First-principles data

Task: estimate the DFT (r2SCAN) result for Ti3Nb2Ru5 in P2/m (+1.6% uniaxial strain along [100]).
Answer: volume 15.1 Å³ per atom

Task: estimate the DFT (PBEsol) result for a 2D slab of As (uniaxial strain ε<sub>yy</sub> = +2%, y in-plane and ⊥ shortest lattice vector).
Answer: hole mass (harmonic mean over directions) 0.059 m_e, energy relative to the unstrained cell 0.520 meV/atom and uniaxial stress, positive in tension 0.220 N/m

Q: What does LAK give for BaCaTi$_2$O$_6$ in #63 (on the lattice of SrCaTi2O6)?
A: The calculated smallest direct gap is 2.571 eV.

Q: What does MACE-MPA-0 (machine-learned potential) give for ScInZn<sub>3</sub>O<sub>6</sub> in R3m?
A: The shear modulus (Hill average) is 46.24 GPa, the Young's modulus (Hill average) is 124.0 GPa, the elastic constant C11 is 203.8 GPa, the elastic constant C12 is 121.3 GPa, the elastic constant C13 is 77.46 GPa and the elastic constant C33 is 208.0 GPa.

Q: What does hybrid DFT (HSE06) give for a 2D slab of VSSe?
A: The net magnetic moment is 0.33 μB per atom.

When unstrained Nb2O5 (orthorhombic, Pbam) is measured, the band gap is 3.5 eV.
Q: What does HSE06@PBE give for Nb<sub>2</sub>O<sub>5</sub> in Cmmm ([100] axis strained uniaxially by +0.8%)?
A: The calculated smallest direct gap is 4.039 eV.

Q: What does hybrid DFT (HSE06) give for TiCsSSe in Pmm2?
A: The largest spin moment on one atom is 0.799 μB.

Q: What does DFT (r2SCAN) give for TiZrO<sub>4</sub> in Pmmm (uniaxially strained by +2% along [001], zero transverse strain)?
A: The mean distance to the nearest neighbour is 2.019 Å, the shortest distance from Zr to its first shell of neighbours is 2.064 Å and the longest distance from Zr to its first shell of neighbours is 2.116 Å.